{"compound": "O3 on Cl-terminated Si0.5Ge0.5(100)-(2×1), with one Cl per dimer atom", "system": "undissociated, 0.82 molecules/nm²", "method": "r2SCAN+rVV10", "remark": "one random arrangement of the alloy; at best metastable, as a reacted form is lower in r2SCAN+rVV10; a bond of the surface opens", "Q_Bader(adsorbate), net [e]": -1.62, "adsorbate-induced shift of the vacuum level [eV]": 0.32}
{"compound": "bixbyite In2O3", "space_group": "Ia-3", "system": "F on O's site next to interstitial F, charge +1, spin 1/2, about C1 symmetry, nucleus: In with 6 O at 2.08 to 2.26 Å, 2.16 Å from the atom with the most spin", "method": "r2SCAN on HSE06 geometries", "¹¹⁵In nuclear quadrupole coupling constant [MHz]": 227, "Voronoi spin population of the atom [electrons]": -0.007}
{"compound": "amorphous HfO2 with 6.7 OH per nm²", "system": "Al atom (bonded to 2 C and Cl, and to O of the surface) of intact adsorbed AlMe2Cl, coverage 0.84 per nm²", "method": "HSE06 ΔSCF on r2SCAN+rVV10 geometries", "remark": "its lab check passed, but had no case like this; one small patch, and a learned potential made the glass; its calibration, in a metal, may not carry over", "Al 2p3/2 XPS binding energy referred to the vacuum level of the surface before adsorption and calibrated to a single measured peak [eV]": 77.43}
{"compound": "ferroelectric orthorhombic (Pca2_1) ZrO2(111) sandwiched between short-circuited Ni(111) electrodes", "system": "sharp-interface monodomain model, 6 cation planes, fcc Ni strained to the film's in-plane cell, cubic fluorite reference for P", "method": "RPBE on r2SCAN+rVV10 geometries", "remark": "the same calculation in r2SCAN+rVV10 missed its lab check; includes any change in the interface's bonding", "switching-induced shift of the electron injection barrier (P away from minus toward the electrode) [eV]": -0.07}
{"compound": "ordered Hf0.5Zr0.5O2", "space_group": "P2_1", "system": "Y(Zr), atomically ordered alloy", "method": "HSE", "remark": "the host's gap may be too narrow; not checked against measurements", "transition level (1+/1−) above Ev [eV]": 0.80, "transition level (1+/1−) below Ec [eV]": 4.95}
{"compound": "bare RuAl(110)", "system": "Ru atom (in C8H10O2Ru; bonded to 6 C, and to 2 Al of the surface) of reacted tricarbonyl(2,3-dimethylbutadiene)ruthenium (split into C8H10O2Ru (on Al and Ru) and CO (on Ru)), coverage 1.00 per nm²", "method": "PBEsol ΔSCF on r2SCAN+rVV10 geometries", "remark": "its lab check passed, but had no case like this; other products may be lower; less sure for a transition metal in a compound", "Ru 3d5/2 core-level shift with respect to the substrate line [eV]": 1.04}
{"compound": "trifluoroacetylacetone (enol) adsorbed on Ru(0001), with a quarter layer of O in hcp hollows (2×2)", "system": "undissociated, 0.99 molecules/nm²", "method": "vdW-DF2", "remark": "not checked against measurements", "adsorption energy, negative when adsorption is favourable [eV]": -0.31}
{"compound": "monoclinic HfO2 (P21/c) alloyed with La and Ta at 12.5% and 12.5% of the metal sites, respectively", "system": "zero stress, one Hf24La4Ta4O64 special quasirandom structure (SQS)", "method": "r2SCAN+rVV10", "remark": "not checked against measurements", "calculated Eg (counting any defect levels) [eV]": 3.7}
{"compound": "gaseous BiOF", "system": "name: fluorooxobismuth", "method": "B2GP-PLYP-D3(BJ)//ωB97X-D3(BJ)", "remark": "not checked against measurements", "first vertical ionization energy [eV]": 10.58, "adiabatic ionization potential [eV]": 10.12, "vertical electron affinity EA_v [eV]": 1.43, "adiabatic electron affinity EA_ad [eV]": 1.70, "E(neutral) − E(anion) at the anion's equilibrium geometry [eV]": 1.70}
{"compound": "AlN(0001), with NH2 on three in four of the top Al atoms and NH3 on the rest", "system": "reaction N-H* + HfCl4 → N-HfCl3* + HCl, 1.00 nm² cell, gas at 10 Pa", "method": "transition-state theory on r2SCAN+rVV10", "remark": "this method missed its lab check on sticking probabilities; the polar slab has an unscreened field", "lg(r_net / s⁻¹) per site, competing pathways excluded, T = 150 °C": 3.0, "lg(r_net / s⁻¹) per site, competing pathways excluded, T = 250 °C": 4.0, "lg(r_net / s⁻¹) per site, competing pathways excluded, T = 350 °C": 3.8, "lg(r_net / s⁻¹) per site, competing pathways excluded, T = 450 °C": 3.4}
{"compound": "reaction NH* → H* + N* on N-terminated ε-TaN(10-11)", "method": "harmonic transition-state theory on rev-vdW-DF2", "remark": "this method missed its lab check on barriers", "log10(kf/s⁻¹) at 200 °C": -2.6, "log10(kf/s⁻¹) at 300 °C": 0.1, "log10(kf/s⁻¹) at 400 °C": 2.0, "log10(k_rev/s⁻¹) at 300 °C, per site at unit coverages": -0.9}
{"compound": "Ir", "space_group": "Fm-3m", "system": "free-standing 0.77 nm thick (100) film, 4 atomic layers, with 6.7 F atoms/nm² adsorbed in an ordered layer on the top face, 300 K, current along [011]", "method": "PBEsol + non-self-consistent spin-orbit coupling on rescaled r2SCAN geometries", "remark": "not checked against measurements", "Sharvin conductance per unit width with EF shifted by -0.2 eV [G₀/nm]": 13.1, "Sharvin conductance per unit width with EF shifted by -0.1 eV [G₀/nm]": 12.6, "Sharvin conductance per unit width with EF shifted by +0.1 eV [G₀/nm]": 12.5, "Sharvin conductance per unit width with EF shifted by +0.2 eV [G₀/nm]": 11.7}
{"compound": "CH2CCH* → CH2CC* + H* on Mo(111)", "method": "rev-vdW-DF2", "remark": "not checked against measurements", "ΔEr (each adsorbed species calculated separately) [eV]": -0.34}
{"compound": "Al3 Hf2", "space_group": "Fdd2", "method": "rev-vdW-DF2", "heat of formation at 298 K from harmonic phonons [eV atom⁻¹]": -0.423}
{"compound": "gaseous nOctSH", "system": "name: 1-octanethiol", "method": "binary-encounter-Bethe (BEB) theory on Hartree-Fock orbitals with an ωB97M-V threshold", "remark": "not checked against measurements", "total electron-impact ionization cross section Q_ion(10 eV) [Å²]": 0.195, "total electron-impact ionization cross section Q_ion(12 eV) [Å²]": 0.637, "total electron-impact ionization cross section Q_ion(15 eV) [Å²]": 2.83, "total electron-impact ionization cross section Q_ion(20 eV) [Å²]": 8.28, "total electron-impact ionization cross section Q_ion(30 eV) [Å²]": 16.4, "total electron-impact ionization cross section Q_ion(50 eV) [Å²]": 23.3}
{"compound": "amorphous SiO2 bearing 4.1 OH groups per square nanometer", "system": "O atom (in a molecule with no bond to the surface; bonded to C; accepting 2 H bonds from O) of intact adsorbed HCOOH, coverage = 0.69/nm2", "method": "r2SCAN ΔSCF on r2SCAN+rVV10 geometries", "remark": "not checked against measurements; one small patch, and a learned potential made the glass; the surface is metastable, as it has a lower form", "O 1s binding energy shift relative to O bonded to C in gas-phase HCOOH [eV]": -0.07, "initial-state O 1s chemical shift referenced to C-bonded O in the free HCOOH molecule [eV]": 1.03, "O 1s final-state shift (screening part only) vs. C-bonded O in HCOOH(g) [eV]": -1.10}
{"compound": "bcc W(100) roughened by 0.5 monolayer of its own atoms on random lattice sites", "system": "sample-averaged (N = 2), 161 Å² surface area per cell", "method": "r²SCAN", "remark": "not checked against measurements; the bare face reconstructs in this cell", "k∥-conserving fraction of electron reflection": 0.32, "R_inter (fraction of electrons reflected into another band)": 0.40}
{"compound": "t-ZrO2", "system": "C(i), atoms exchanged with reservoirs of the pure elements", "method": "HSE", "remark": "a lower state may be missing; not checked against measurements", "defect formation energy at mid-gap [eV]": 2.36, "favoured charge state with the Fermi energy at the middle of the band gap [e]": 4, "formation energy at the VBM for charge state +4 [eV]": -9.12, "formation energy at the VBM for charge state +2 [eV]": -1.61, "formation energy at the VBM for charge state 0 [eV]": 6.46}
{"compound": "SiCl on Cu(111)", "method": "r2SCAN+rVV10//rev-vdW-DF2", "remark": "the same calculation in rev-vdW-DF2 missed its lab check", "reaction energy to form it from the gases SiH4, HCl and H2 [eV]": -1.17}
{"compound": "Mo1 Si2", "space_group": "I4/mmm", "system": "W(Si)", "method": "r²SCAN", "ΔV_rel, 225-site supercell [Å³]": 7.5, "shortest defect–Mo distance [Å]": 2.62, "Bader net charge of the tungsten atom forming the defect [e]": 0.39}
{"compound": "gas-phase SnCl2I2 fragmenting into SnClI2 and atomic chlorine", "method": "B2GP-PLYP-D3(BJ)//ωB97X-D3(BJ)", "remark": "not checked against measurements", "bond dissociation energy at 0 K [eV]": 3.37}
{"compound": "8-formula-unit perovskite SrTiO3 cell containing 1 La and 1 Na in place of Sr atoms", "system": "0 K clamped monodomain response, lowest-energy atomic arrangement found, zero-stress geometry in C2, axes apc ≤ bpc ≤ cpc", "method": "GGA-PBEsol", "remark": "the same calculation in r2SCAN+rVV10 missed its lab check; functionals disagree on whether it's polar; the cell is polar, so this may be a frozen ferroelectric's response; omits the quantum motion that keeps real SrTiO3 non-polar", "ΔD/(ε0 ΔE) along c between E = ±1 MV/cm": 255, "induced polarisation along the c axis at 1 MV/cm [μC/cm²]": 22.46, "c-axis energy storage density (ESD) at 1 MV/cm [J/cm³]": 7.37}
{"compound": "Sb substituting for one Ti atom at a depth of 1.3 Å in Al-terminated γ-TiAl(110)", "system": "Miller indices refer to the four-atom cell", "method": "BEEF-vdW on rescaled rev-vdW-DF2 geometries", "remark": "the same calculation in rev-vdW-DF2 missed its lab check on pure metals", "Sb-on-Ti defect formation energy E_f (chemical potentials: gas-phase SbH3 − 3/2 H2 for Sb, elemental solid for Ti) [eV]": -1.23, "energy of segregation from the corresponding site 4.2 Å deep to this site (negative if favorable) [eV]": -1.00}
{"compound": "the reaction COH* → CO* + H* on Co/Si-terminated CoSi2(110)", "method": "rev-vdW-DF2", "remark": "this method missed its lab check", "forward barrier Ea,fwd, referenced to the adsorbed reactant [eV]": 0.64}